Simulation summary

Q: What does DFT-HSE06 give for the (101) facet of GaCuTeS in I212121 (terminated by Te over Ga, from the bulk band edges)?
A: The electron affinity is 3.97 eV.

Q: What does DFT-r2SCAN give for the (131) facet of Sc6S5 in C2/m (terminated by Sc6S5 over Sc6S5)?
A: The surface energy is 0.70 J/m2.

Q: What does DFT-HSE06 give for a Ga vacancy defect adjacent to an O vacancy defect (VGa–VO) in beta-gallium(III) oxide in C2/m (remark: a lower state of v_Ga–v_O(+2) may be missing; v_Ga–v_O can rearrange into a lower defect; shallow levels aren't counted)?
A: The highest stable charge is 2 e.

Task: estimate the DFT-r2SCAN result for a neutral Y vacancy defect (VY) in SnZnY in P63/mmc (Wyckoff position 2b (0, 0, 0.25), in the Y-rich limit).
Answer: unrelaxed formation energy 3.32 eV

Task: estimate the r2SCAN with HSE06 band edges result for interstitial C in MgB2C2 in Cmce (remark: further charges may be stable).
Answer: emission width at 300 K (electron capture at charge 0) 0.35 eV

Task: estimate the r2SCAN with HSE06 band edges result for an interstitial Li atom (Li_{i}) in In3PO4 in P63.
Answer: transition level above valence band (+1/0) 1.17 eV and transition level below conduction band (+1/0) 0.02 eV

Q: What does r2SCAN with HSE06 band edges give for N on O's site in B-Ta2O5 in C2/c (site 8f at 0.11 0.45 0.97)?
A: The emission width at 300 K (electron capture at charge 0) is 0.65 eV.

Q: What does r2SCAN+rVV10 give for BaPdGa in P4/nmm?
A: The volume is 27.4 Å³/atom.

Task: estimate the r2SCAN+rVV10 result for SnCrS3 in P21/m.
Answer: layer electron affinity 5.47 eV, layer thickness between outermost nuclei 5.93 Å, layer spacing in the crystal 8.72 Å and shortest contact between layers 3.68 Å

Q: What does DFT-r2SCAN give for a statistically disordered mixed crystal of Hf2Si0.75Ga0.25 in I4/mcm?
A: The energy of formation is -0.71 eV/atom.

Q: What does DFT-r2SCAN give for the (111) facet of neodymium oxyhydride in P4/nmm (terminated by H2O2 over 4 Nd, from the bulk band edges) (remark: 4f levels left out)?
A: The ionization energy is 4.20 eV.

Task: estimate the DFT-r2SCAN result for Ti3GaN2 in P63/mmc.
Answer: energy of formation -1.52 eV/atom

Task: estimate the r2SCAN+rVV10 result for PdCo2La6 in P-31m.
Answer: exfoliation energy 55.4 meV/Å², exfoliation energy 264 meV/atom, exfoliation energy from a better stacking 61.6 meV/Å², layer states at Fermi level 0.74 per eV per atom and layer work function 2.74 eV

Task: estimate the DFT-r2SCAN result for the (10-1) facet of In5Ag2Mg4 in P2/m (terminated by In over Mg).
Answer: surface energy 0.60 J/m2

Task: estimate the r2SCAN with HSE06 band edges result for F replacing O (FO) in lanthanum zirconate in C2/m (growth environment most conducive to this defect, lattice site 2c (0, 0, 0.5)) (remark: further charges may be stable).
Answer: formation energy with Fermi level in mid gap -0.92 eV

Q: What does DFT-r2SCAN give for Ir2Bi5O12 in C2/m?
A: The volume is 14.5 Å³/atom.

Q: What does DFT-r2SCAN give for the (100) facet of Cr2AgS4 in Fd-3m (terminated by 2 S over 2 Cr)?
A: The work function is 5.96 eV.

Task: estimate the DFT-HSE06 result for N on S's site in Ca5SeS4 in C2/m (site 4i at 0.2 0 0.3).
Answer: transition level above valence band (+2/0) 0.65 eV, transition level below conduction band (+2/0) 2.58 eV, transition level above valence band (0/-1) 1.22 eV and transition level below conduction band (0/-1) 2.01 eV

Q: What does DFT-r2SCAN give for the (010) facet of Au6ScY in Pmm2 (terminated by a half layer of ScAu over 2 Au)?
A: The surface energy is 1.15 J/m2.

Task: estimate the DFT-r2SCAN result for the (001) surface of LuNbO4 in P2/c (ending in O over O and LuNb).
Answer: outer atoms move out from slab middle (O) -0.15 Å

Q: What does DFT-r2SCAN give for a neutral Cu vacancy in Zr3Cu4Ge2 in P-62m (site 1a at 0 0 0, Cu-rich)?
A: The unrelaxed formation energy is 1.42 eV and the change of net moment is 0.0 μB.

Task: estimate the r2SCAN with HSE06 band edges result for the O self-interstitial (O_{i}) in MgCa2O3 in P-3m1 (remark: further charges may be stable).
Answer: transition level above valence band (+1/0) 0.90 eV, transition level below conduction band (+1/0) 4.83 eV, transition level above valence band (0/-2) 3.52 eV and transition level below conduction band (0/-2) 2.21 eV

Q: What does r2SCAN with HSE06 band edges give for Al vacancy in ZnAlON in Pmc21 (remark: further charges may be stable)?
A: The unpaired electrons (charge +3) is 0.00, the unpaired electrons (charge -1) is 2, the unpaired electrons (charge -2) is 1 and the unpaired electrons (charge -3) is 0.00.

Q: What does DFT-r2SCAN give for the (010) surface of Co6Al5Si in Cmmm (ending in Co2Al2 over Co2AlSi)?
A: The surface energy is 2.19 J/m2.